Computed values

Nb4Ir3Pt (#10) | LDA | density of states within about 0.2 eV of the Fermi energy 0.810 states/eV per atom
CoAg (#166), +0.8% biaxial strain parallel to (0001) | r²SCAN-L | density of states within about 0.2 eV of the Fermi energy 0.661 states/eV per atom | Fermi velocity averaged over the Fermi surface 4.661 10⁵ m/s | degree of spin polarisation around EF -58.14 % | maximum spin magnetic moment on a single atom 1.842 μB
CoSnAl2 (#63), cell parameters taken from CoGaAl2 | HSE03 | density of states within about 0.2 eV of the Fermi energy 0.281 states/eV per atom
V3Fe4 (#139), -2% biaxial strain parallel to (001) | PBEsol (remark: doubtful) | density of states within about 0.2 eV of the Fermi energy 0.632 states/eV per atom | degree of spin polarisation around EF 9.96 % | maximum spin magnetic moment on a single atom 1.972 μB | strain energy 10.91 meV per atom | avg. in-plane stress (+ = tension) -7.652 GPa
Zr2BAs (#63) | LDA | density of states within about 0.2 eV of the Fermi energy 0.397 states/eV per atom
rock salt InP, uniaxial [110] strain of +1.6% | GAM | density of states within about 0.2 eV of the Fermi energy 0.588 states/eV per atom | Fermi velocity averaged over the Fermi surface 5.937 10⁵ m/s | strain energy 1.735 meV per atom | stress along the uniaxial loading direction (positive for tension) 1.466 GPa
4H-Ag (P63/mmc), -2% uniaxial strain along [11-20] | OFR2 | density of states within about 0.2 eV of the Fermi energy 0.269 states/eV per atom | Fermi velocity averaged over the Fermi surface 13.85 10⁵ m/s | strain energy 2.209 meV per atom | stress along the uniaxial loading direction (positive for tension) -2.611 GPa
Zr2Au4Zn3 (#12) | AM05 | density of states within about 0.2 eV of the Fermi energy 0.438 states/eV per atom
full-Heusler CrCo2Ge, (110)-plane biaxial strain: -4.5%, cell clamped out of plane | PBEsol | density of states within about 0.2 eV of the Fermi energy 0.583 states/eV per atom | Fermi velocity averaged over the Fermi surface 1.916 10⁵ m/s | degree of spin polarisation around EF 81.50 % | maximum spin magnetic moment on a single atom 2.025 μB | E_MAE (easy axis > 0) 0.005 meV per atom | volumetric magnetocrystalline anisotropy Kmc (positive for easy axis, negative for easy plane) 0.077 MJ/m³
In3Sb2As (#139) | PBEsol | density of states within about 0.2 eV of the Fermi energy 0.549 states/eV per atom
Mo2Ir3Co3 (#6) | AM05 | density of states within about 0.2 eV of the Fermi energy 0.941 states/eV per atom | degree of spin polarisation around EF 5.76 % | maximum spin magnetic moment on a single atom 0.353 μB
InAl3PBi3 (#25) | r2SCAN | density of states within about 0.2 eV of the Fermi energy 0.022 states/eV per atom